First-principles data

1. BOC(CH₃)(CHC(CH₃)(O))/Rh(100): rev-vdW-DF2 shortest interfacial B–Rh bond, adsorbate B to surface Rh 2.17 Å, shortest interfacial C–Rh bond, adsorbate C to surface Rh 2.09 Å, shortest interfacial O–Rh bond, adsorbate O to surface Rh 2.04 Å, intra-adsorbate B–O bond length 1.40 Å, longest O-C bond length in the adsorbate 1.44 Å, longest intra-adsorbate C-C bond length 1.51 Å